Calculated properties

When tetragonal Ir4Ni3 (space group I4/mmm) is calculated with r²SCAN, the mean density of states in a window of roughly ±0.2 eV centred on E_F is 1.189 states/eV per atom.
We ran r²SCAN on triclinic Sn2GeTeSe3 (space group P1) (P1 order with 42% unlike pairs) and found that its formation energy from the elements is -0.25 eV per atom.
When hexagonal MoTaS4 (space group P-6m2) is calculated with DFT-LDA, the mean density of states in a window of roughly ±0.2 eV centred on E_F is 0.408 states/eV per atom.
When monoclinic ScLaNa2Te4 (space group P2/m) (on the lattice of Na2YScTe4) is calculated with GGA-PBEsol, the average nearest-neighbor distance ⟨d_NN⟩ is 3.013 Å and the average distance from the La site to its 6 nearest neighbors is 3.120 Å.
We ran r²SCAN on monoclinic BiCaTe2Br (space group C2/m) and found that its calculated energy gap is 1.56 eV.
We ran r2SCAN+D3(BJ) on Ti2S3Se (space group Pm) and found that its formation energy from the elements is -1.51 eV per atom.
We ran r²SCAN on hexagonal TaZr5 (space group P-62m) and found that its mean density of states in a window of roughly ±0.2 eV centred on E_F is 1.232 states/eV per atom.
When Ti3Si3CN5 (space group P3m1) is calculated with HSE, the mean density of states in a window of roughly ±0.4 eV centred on E_F is 0.212 states/eV per atom.